DFT results

1. interstitial hydrogen near the interface between amorphous Al2O3 and the underlying amorphous InGa3Zn2O8, 0.6 Å deep in the amorphous InGa3Zn2O8 measured from interface #1, number of bonds: 1 to O for charge +1 e, 1 to Ga and 1 to Zn for charge -1 e: hybrid DFT (HSE06) (remark: one site in one model; one charge is only metastable; the H stays a proton, with its electrons on the stack's own atoms; not converged with the cell's size; this method missed its lab check) (+1/0) charge transition level above the a-InGa3Zn2O8 VBM 5.34 eV, Ec − E(+1/0), amorphous InGa3Zn2O8 -2.48 eV, (+1/0) charge transition level above the a-Al2O3 VBM 5.08 eV, Ec − E(+1/0), amorphous Al2O3 0.35 eV
2. oxygen-vacancy–hydrogen complex near the interface of an amorphous HfO2 film on amorphous InGa3Zn2O8, 1.4 Å deep in a-InGa3Zn2O8, measured from interface 1: hybrid DFT (HSE06) (remark: one site in one model; one charge is only metastable; the glass itself may hold the carrier; the passivant doesn't stay bonded at the defect; includes a wider rearrangement of the stack; its depth differs with its charge; this method missed its lab check) (+3/+1) charge transition level above the a-InGa3Zn2O8 VBM 3.19 eV